Simulation summary

Q: What does r2SCAN with half a core hole give for an O atom (neighbours Ga at 1.85 Å (which has 4 O), Zn at 1.92 Å (4 O), Zn at 1.93 Å (4 O)) in amorphous phase of In-Ga-Zn-O with 1:3:2 cation stoichiometry (melt-quench model no. 2, without defects, 1 eV smearing, energy calibration from the experimental ZnO peak position) (remark: such values missed their lab check; a learned potential made the glass)?
A: The O K-edge XANES onset energy at σ = 0.25 Mb is 531.97 eV, the center of gravity of the O K-edge absorption from 528 to 548 eV is 539.00 eV, the oxygen K-edge absorption peak energy (1st of 3 peaks) is 534.7 eV, the energy position of oxygen K-edge XANES peak 2 of 3 is 536.8 eV and the O K-edge XANES peak position (peak 3 of 3) is 543.4 eV.

Task: estimate the PBEsol result for wurtzite GaN with 33.3% Lu on the cation sublattice ((0001) film, equibiaxial strain -3%, one SQS realization, cell contents Ga32Lu16N48) (remark: not checked against measurements).
Answer: a-axis length 3.258 angstrom and lattice constant c 5.430 angstrom

Q: What does detailed balance with unit sticking on rev-vdW-DF2 give for O2 surface species on a Mo3Si(110) slab with silicon termination (remark: this method missed its lab check on binding energies)?
A: The log₁₀ of the desorption rate coefficient in s⁻¹ at 200 °C is -9.7, the log₁₀ of the desorption rate coefficient in s⁻¹ at 300 °C is -5.2 and the log₁₀ of the desorption rate coefficient in s⁻¹ at 400 °C is -2.0.

Q: What does scalar-relativistic PBE0 give for a pair of neutral Ni and Hg atoms in vacuum (lowest state found, referenced to the free atoms) (remark: not checked against measurements)?
A: The interaction energy at a separation of 2.4 Å is -0.339 eV.

Task: estimate the harmonic transition-state theory on r2SCAN+rVV10//rev-vdW-DF2 result for the surface reaction SiHF3(ads) → SiF3(ads) + H(ads) on C49-TiSi2(021) with Si termination (lattice parameters a < c < b) (remark: the same calculation in rev-vdW-DF2 missed its lab check on barriers; the saddle is mainly another motion than the bond's breaking).
Answer: log10 of the rate constant of the forward reaction in s⁻¹ at 200 °C 9.7, log10 of the rate constant of the forward reaction in s⁻¹ at 300 °C 10.0, log10 of the rate constant of the forward reaction in s⁻¹ at 400 °C 10.2, log10(k_rev/s⁻¹) at 300 °C, per site at unit coverages 2.3 and log10 of the reaction probability per incident gas molecule at 300 °C -3.4

Q: What does r2SCAN+rVV10 give for Sm dopant on the Hf site at the 180° (010) domain wall in orthorhombic Pca2_1 Hf0.5Zr0.5O2 (X_2^- mode changes sign across the DW, polar layers unshifted (locally Pbca), [001] layered cation ordering, q = -1, site (0, 0, 0) in the nonpolar reference cell, 1 defect/53 Å² of DW)?
A: The distance from Sm to its nearest bonded neighbour at the lowest-energy domain-wall site is 2.20 angstrom, the AIM charge of Sm (Bader partitioning) at its optimal site at the domain wall is 2.20 e, the shortest Sm bond length in the preferred domain is 2.20 angstrom and the q_Bader(Sm) in the preferred domain is 2.20 e.

Q: What does transition-state theory on r2SCAN+rVV10 give for the etch step (*O)2SiF2 + HF(g) + H2O(g) → (*O)SiF3 + *OH + H2O(g) (HF breaking the Si-O back bond, with H2O as the proton's relay; once the site has reacted with 1 HF) on low-cristobalite SiO2(101) with 4.9 F per nm² (A = 1.63 nm² per surface cell) (remark: this method missed its lab check on barriers)?
A: The log10 of the surface reaction rate constant in s⁻¹ at 25 °C, from the adsorbed state is 0.4, the log10 of the surface reaction rate constant in s⁻¹ at 250 °C, from the adsorbed state is 4.6 and the log10 of the surface reaction rate constant in s⁻¹ at 600 °C, from the adsorbed state is 6.8.

Q: What does LC-ωPBE-D3(BJ)/SMD//B3LYP-D4 give for Si–N bond cleavage by F⁻ in the silicon nitride cluster model Si(NH2)2F-NHSiH3 in aqueous solution (4 additional explicit water molecules, 1 M etchant, associative mechanism, second alternative to the lowest pathway found) (remark: this method missed its lab check; ωB97M-V's Si-N barriers are far below those from measured etch rates)?
A: The Δ‡G at 25 °C (greatest increase from the reactants or any preceding local minimum) is 88.1 kJ mol⁻¹.